transfer of one hydrogen atom from CH3CH2OH* to the surface, leaving CH2CH2OH*, on Ir(111) initially covered with 1.9 Cp rings/nm², lateral cell area: 1.61 nm²; r²SCAN+rVV10//rev-vdW-DF2 (remark: not checked against measurements; the layer has a lower arrangement that the search missed); reaction energy with each species adsorbed separately -0.29 eV
decomposition of *CH3OH to *CH3 and *OH on CH2CHCH2-modified Rh(211) (CH2CHCH2 coverage 2.8 nm⁻²), lateral cell area: 1.07 nm²; r²SCAN+rVV10//rev-vdW-DF2 (remark: not checked against measurements; the slab's lower magnetic state isn't used); reaction energy with each species adsorbed separately -0.50 eV